According to MACE-MPA-0 (machine-learned potential), Sn3Hf3P5N3 [P-6] has a bulk modulus of 66 GPa.

According to LDA, tin diselenide (SnSe2) [P6_3mc] (at the lattice parameters of SnS2) has a bulk modulus of 83 GPa.

At the SevenNet-0 (machine-learned potential) level, Cs2CuAsF6 [P4/mmm] shows a bulk modulus of 33 GPa.

In the lab, Ge (P43212) shows a bulk modulus of 76 GPa (Ge-III, st12, pressure derivative fixed at 5, compression). At the optB88-vdW level, Ge [P43212] shows a bulk modulus of 52 GPa.